{"formula": "tetragonal La2Ir3CuIn4", "sg": "P-4m2, #115", "xc": "LDA", "D(E) averaged from about 0.2 eV below to about 0.2 eV above EF [states/eV per atom]": 0.697}
{"formula": "tetragonal Y2FeAu", "sg": "P4/mmm, #123", "case": "+0.75% biaxial strain in the (001) plane", "xc": "PBEsol", "D(E) averaged from about 0.2 eV below to about 0.2 eV above EF [states/eV per atom]": 1.059, "Fermi-surface average of vF [10⁵ m/s]": 3.257, "spin polarization near the Fermi level [%]": -34.51, "magnetocrystalline anisotropy energy per unit volume (positive values favor an easy axis) [MJ/m³]": -1.862, "orbital magnetic moment μL of the most magnetic species [μ_B]": 0.058, "mean in-plane stress (negative in compression) [GPa]": 0.562}
{"formula": "1T-MoSe2", "case": "on the lattice of NbSe2", "xc": "r2SCAN+D3(BJ)", "D(E) averaged from about 0.2 eV below to about 0.2 eV above EF [states/eV per atom]": 0.481, "Fermi-surface average of vF [10⁵ m/s]": 3.018}
{"formula": "D019 Mn3Ge", "measured": "ordered moment 2.4 μB (D0_19, for Mn, 77 K, composition Mn3.4Ge)", "xc": "LDA+SOC", "D(E) averaged from about 0.2 eV below to about 0.2 eV above EF [states/eV per atom]": 1.485, "largest local spin magnetic moment μ_spin [μ_B]": 1.896, "maximum on-site orbital magnetic moment (absolute value) [μ_B]": 0.027}
{"formula": "rhombohedral Cd4SnSe2Te3", "sg": "R-3m, #166", "xc": "PBEsol", "remark": "doubtful", "D(E) averaged from about 0.2 eV below to about 0.2 eV above EF [states/eV per atom]": 0.255}
{"formula": "tetragonal Hf2TiRu", "sg": "P4/mmm, #123", "case": "+1.5% biaxial strain in the (001) plane", "xc": "HSE06", "D(E) averaged from about 0.2 eV below to about 0.2 eV above EF [states/eV per atom]": 0.867, "Fermi-surface average of vF [10⁵ m/s]": 4.031}
{"formula": "rhombohedral Mn2Hg2STe3", "sg": "R3m, #160", "xc": "LDA", "remark": "not the ground state", "D(E) averaged from about 0.2 eV below to about 0.2 eV above EF [states/eV per atom]": 0.113, "spin polarization near the Fermi level [%]": 14.83, "largest local spin magnetic moment μ_spin [μ_B]": 4.436}
{"formula": "orthorhombic TaPt2Pd", "sg": "Pmmn, #59", "case": "+1.6% biaxial strain in the (001) plane", "xc": "LDA", "D(E) averaged from about 0.2 eV below to about 0.2 eV above EF [states/eV per atom]": 0.469}
{"formula": "trigonal ordered Sn0.375Ge0.25Si0.375", "sg": "P3m1, #156", "case": "at 2 GPa", "xc": "r2SCAN+rVV10", "D(E) averaged from about 0.2 eV below to about 0.2 eV above EF [states/eV per atom]": 0.152}
{"formula": "trigonal CuAl5", "sg": "P-3m1, #164", "xc": "PBEsol", "D(E) averaged from about 0.2 eV below to about 0.2 eV above EF [states/eV per atom]": 0.412}
{"formula": "YFe2C6", "sg": "P6/mmm", "case": "on the lattice of YFe2O6", "xc": "optB88-vdW+U+SOC", "D(E) averaged from about 0.2 eV below to about 0.2 eV above EF [states/eV per atom]": 0.363, "largest local spin magnetic moment μ_spin [μ_B]": 3.458, "maximum on-site orbital magnetic moment (absolute value) [μ_B]": 0.072}
{"formula": "tetragonal AlGa2", "sg": "I4/mmm, #139", "xc": "HSE06", "D(E) averaged from about 0.2 eV below to about 0.2 eV above EF [states/eV per atom]": 0.331, "Fermi-surface average of vF [10⁵ m/s]": 13.81}